When a neutral Ge-site vacancy (next to 3 Hf, 2 Si and 4 Ti) in HfTiSiGe (space group P1, triclinic) (32-atom supercell, elemental reference states) is calculated with SevenNet-l3i5 (machine-learned potential), the defect formation energy is 1.9 eV. We ran SevenNet-l3i5 (machine-learned potential) on a neutral Zr vacancy in ZrWAlC (space group P-6m2) (32-atom cell, from the pure elements) and found that its defect formation energy is 3.2 eV. When a neutral O vacancy (next to 1 Ge and 2 Si) in GeSiO4 (space group Cmmm) (under +2% of biaxial strain in the (001) plane ({001} on the underlying tetragonal axes), 24-atom cell, from the pure elements) is calculated with DFT-PBE (remark: doubtful: it includes the strain energy of another functional's geometry), the defect formation energy is 4.4 eV. When a neutral Se-site vacancy (site 3 of 4) in W3MoSe8 (space group P-6m2, hexagonal) (36-atom supercell, elemental reference states) is calculated with SevenNet-l3i5 (machine-learned potential) (remark: doubtful: it includes the strain energy of another functional's geometry), the defect formation energy is 2.4 eV. When a neutral Os-on-Al antisite defect (site 5 of 7) in Al13Os4 (space group P-1, triclinic) (Os-rich environment, 34 atoms per supercell) is calculated with AM05 (remark: doubtful: it includes the strain energy of another functional's geometry), the defect formation energy is 0.9 eV. We ran MACE-MPA-0 (machine-learned potential) on a neutral N-site vacancy (site 2 of 3) in YSc5N6 (space group P-3m1, trigonal) (36-atom supercell, elemental reference states) and found that its defect formation energy is 3.0 eV. When a neutral C-site vacancy in Sn3SiC4 (space group P-43m, cubic) (32-atom supercell, elemental reference states) is calculated with DFT (r2SCAN), the defect formation energy is 2.0 eV. When a neutral C-on-N antisite defect in Nb3CN2 (space group P-6m2, hexagonal) (24-atom supercell, elemental reference states) is calculated with PET-OMat-S (machine-learned potential), the defect formation energy is 1.9 eV. We ran DFT (r2SCAN) on a neutral O interstitial in SnSiO4 (space group P21, monoclinic) (24-atom supercell, elemental reference states) and found that its defect formation energy is 1.5 eV. We ran PET-OMat-S (machine-learned potential) on a neutral Al-site vacancy in Co2AlPb2 (space group P-3m1, trigonal) (30-atom supercell, elemental reference states) (remark: doubtful: it relaxed to a cell whose proportions differ from the given one's by over 8%) and found that its defect formation energy is 1.8 eV. When a neutral O-site vacancy in BiCuSeO (space group P4/nmm, tetragonal) (32-atom supercell, elemental reference states) is calculated with SevenNet-0 (machine-learned potential), the defect formation energy is 3.6 eV. We ran PET-OMat-S (machine-learned potential) on a neutral P-on-Al antisite defect in InGa3Al2P6 (space group P-4m2, tetragonal) (24-atom supercell, elemental reference states) and found that its defect formation energy is 3.0 eV. When a neutral As-on-Cd antisite (site 1 of 2) in Cd2SiGeAs4 (space group I-4) (32-atom cell, from the pure elements) is calculated with PET-OMat-S (machine-learned potential), the defect formation energy is 1.5 eV. When a neutral S-site vacancy (site 3 of 3) in Pb6S5Se (space group P-3m1, trigonal) (36-atom supercell, elemental reference states) is calculated with PET-OMAD-S (machine-learned potential), the defect formation energy is 2.1 eV. We ran rev-vdW-DF2 on a neutral Hf-on-Ti antisite defect in HfTiSe2Te2 (space group P3m1, trigonal) (24-atom supercell, elemental reference states) (remark: doubtful: it includes the strain energy of another functional's geometry) and found that its defect formation energy is -0.5 eV. We ran DFT (LDA) on a neutral S-on-Se antisite in GeSiS2Se2 (space group C2) (30-atom cell, from the pure elements) and found that its defect formation energy is -0.4 eV. We ran SevenNet-0 (machine-learned potential) on a neutral N-site vacancy in tantalum nitride (TaN) (space group P-3m1, trigonal) (N-rich environment, 36 atoms per supercell) and found that its defect formation energy is 3.0 eV. We ran DFT-PBE on a neutral Si-site vacancy (next to 1 Co and 5 Pt) in CoPt3Si4 (space group Pm, monoclinic) (32-atom supercell, elemental reference states) and found that its defect formation energy is 1.7 eV. When a neutral S vacancy in Cd2SSe (space group R-3m) (28-atom cell, from the pure elements) is calculated with DFT (LDA) (remark: doubtful: it includes the strain energy of another functional's geometry), the defect formation energy is 2.1 eV. We ran SevenNet-0 (machine-learned potential) on a neutral Ru-on-Li antisite defect in LiRuZn2 (space group Fm-3m, cubic) (32-atom supercell, elemental reference states) and found that its defect formation energy is 0.7 eV. We ran DFT (r2SCAN) on a neutral Li vacancy (site 1 of 3) in layered Li2MnO3 (space group C2/m) (36-atom cell, from the pure elements) (remark: doubtful: it includes the strain energy of another functional's geometry) and found that its defect formation energy is 5.0 eV. When a neutral Ge-site vacancy (site 11 of 11) in Ge11Si (space group P1, triclinic) (Si-rich environment, 24 atoms per supercell) is calculated with WC (remark: doubtful: it includes the strain energy of another functional's geometry), the defect formation energy is 2.5 eV. We ran DFT-PBE on a neutral P-on-Al antisite (next to 1 As and 3 P) in GaAl5AsP5 (space group Pmm2) (24-atom cell, from the pure elements) (remark: doubtful) and found that its defect formation energy is 2.8 eV. We ran MACE-MPA-0 (machine-learned potential) on a neutral H interstitial in In4O3Te3 (space group P1, triclinic) (30-atom supercell, elemental reference states) and found that its defect formation energy is -0.4 eV. When a neutral Ga-on-B antisite defect (site 2 of 2) in AlGaB2P4 (space group P3m1, trigonal) (32-atom supercell, elemental reference states) is calculated with RPBE (remark: doubtful: it includes the strain energy of another functional's geometry), the defect formation energy is 0.2 eV. When a neutral Li interstitial in CdZn5O6 (space group P3m1, trigonal) (36-atom supercell, elemental reference states) is calculated with PW91 (remark: doubtful: it includes the strain energy of another functional's geometry), the defect formation energy is -0.5 eV. When a neutral Cu-site vacancy (site 2 of 3) in AuCu3Sn4 (space group C2, monoclinic) (32-atom supercell, elemental reference states) is calculated with DFT (r2SCAN) (remark: doubtful: it includes the strain energy of another functional's geometry), the defect formation energy is 0.3 eV. We ran AM05 on a neutral Si-on-Ge antisite defect (6-fold site) in Ge4SnSiN8 (space group R3m, rhombohedral) (28-atom supercell, elemental reference states) (remark: doubtful: it includes the strain energy of another functional's geometry) and found that its defect formation energy is -2.1 eV. When a neutral N interstitial in dhcp aluminum (48-atom supercell, elemental reference states) is calculated with MACE-MPA-0 (machine-learned potential), the defect formation energy is -1.2 eV. When a neutral Ir-site vacancy in WRuIr2O8 (space group Cmmm, orthorhombic) (24-atom supercell, elemental reference states) is calculated with PET-OMAD-S (machine-learned potential), the defect formation energy is 0.9 eV. When a neutral Y-site vacancy in half-Heusler YPdSb (space group F-43m, cubic) (24-atom supercell, elemental reference states) is calculated with rVV10 (remark: doubtful: it includes the strain energy of another functional's geometry), the defect formation energy is 3.9 eV. We ran PBEsol+D3 on a neutral Sb vacancy in Al2AsSb (space group P3m1) (36-atom cell, from the pure elements) (remark: doubtful: it includes the strain energy of another functional's geometry) and found that its defect formation energy is 3.1 eV.